Computed values

crystal, case, method, remark, phonon frequency (below which 50% of the heat is carried) [THz], phonon mean free path (below which 50% of the heat is carried) [nm]
2H-aluminum nitride, "C at the N position, charge +5, C relaxed off the site, like an interstitial beside a vacancy, no free-carrier scattering, 1e20 defects/cm³, 300 K, relaxation-time approximation", PBEsol (partly with r2SCAN force constants) + T-matrix and Boltzmann transport, the same calculation in r2SCAN missed its lab check on dopants that give free carriers; the defect's scattering is probably a little low, 2.4, 540